First-principles data

With LAK on r²SCAN geometries, we obtain for an O atom (bonded to 3 In and 1 Ga at 1.90 to 2.28 Å) in non-crystalline InGaZnO₄ (pristine, quenched model 2) (remark: such values missed their lab check; a learned potential made the glass) a ¹⁷O quadrupolar coupling constant C_Q of 3.02 MHz.
Calculations on In-doped β-Ga₂O₃ (C2/m, 8.33% of Ga sites substituted, 3.2×10²¹ cm⁻³) (neutral impurity under periodic boundary conditions, site surrounded by 6 O, cell held at the undoped r2SCAN lattice, without spin-orbit coupling) with LAK on r²SCAN geometries (remark: the same calculation in HSE06 missed its lab check) yield a calculated dopant-induced band-gap change ΔE_g between host-derived band edges of 0.062 eV.
With RPBE, we obtain for the Os/Ir interphase boundary with (0001)_hcp and (111)_fcc contact planes (bottom → top, ε_max = 0.4%, close-packed rows ∥) (remark: the same calculation in r2SCAN missed its lab check; an idealized interface) an adhesion work of Ir atop Os of 4.97 J/m².
Calculations on the reaction [C2H3O2]* + Ru(EtCp)2 → EtCp* + [C2H3O2]Ru(EtCp) (Ru(EtCp)2 = bis(ethylcyclopentadienyl)ruthenium) at a full inhibitor layer of acetic acid (bound by AcOH + OH* → C2H3O2* + H2O; 3.4 per nm²) on a-WO₃ with 4.1 OH/nm² (W native oxide model) (slab cell with a surface area of 1.46 nm²) with HSE06-D3(BJ)//r²SCAN+rVV10 (remark: not checked against measurements; from a constrained structure, not a true saddle; its electronic state is in doubt; one patch of a glass that a learned potential made) yield an apparent barrier (transition state vs. separated reactants) of 2.53 eV and a reaction barrier from the adsorbed state of 3.46 eV.
With rev-vdW-DF2, we obtain for the loss of CH₃ from Al(N(CH₃)₂)(CH₃)* to give Al(N(CH₃)₂)* and CH₃* on the Al-terminated (110) surface of Al₃Ta (remark: this method missed its lab check) a reaction barrier measured from the adsorbed reactant of 1.05 eV.
With DFT (PBEsol), we obtain for the In impurity on the (110) surface of cubic Mo (#229) (surface: vicinal (5 4 1̄) (no reconstruction), step-edge direction: [11̄1], terrace width: 11.5 Å, coverage: 1 In per 8.1 Å of step, reference: In substituted for top-layer Mo at mid-terrace) (remark: not checked against measurements) a relative energy of the solute on a step-edge Mo lattice site of -0.13 eV, a site energy for substitution of a top-layer Mo atom at the foot of the step of 1.23 eV, a site energy as a step-attached adatom (extra Mo atom referenced to the bulk) of -0.05 eV and a site energy as a terrace adatom (extra Mo atom referenced to the bulk) of 0.71 eV.
Calculations on the aqueous cleavage of the P-O bond of PO(OH)2-OSi(OH)3 (a cluster model of phosphosilicate glass) by water (helped by H3PO4) (1 M etchant, 3 more waters treated explicitly, associative channel) with r²SCAN-D4/SMD//B3LYP-D4 (remark: this method missed its lab check) yield a ΔG of the reactant complex vs. separated reactants (25 °C) of -20.2 kJ mol⁻¹, a Gibbs activation energy ΔG‡ of TS1 measured from the separate reactants (2 H transfers with formation of the P-O bond, 25 °C) of 84.1 kJ mol⁻¹, a Gibbs free energy of the intermediate (adduct) relative to the separated reactants at 25 °C of 73.1 kJ mol⁻¹, a G_rel of the second TS (P–O bond rupture with 2 H transfers, 25 °C, isolated reactants = 0) of 83.2 kJ mol⁻¹ and a free energy of the product complex with respect to the isolated reactants at 25 °C of -24.2 kJ mol⁻¹.
Calculations on the S–Fe pair (neutral atoms, isolated) (lowest state found, E(AB) − E(A) − E(B)) with scalar-relativistic r²SCAN (remark: not checked against measurements) yield an interaction energy ΔE_int at 1.8 Å of -3.445 eV.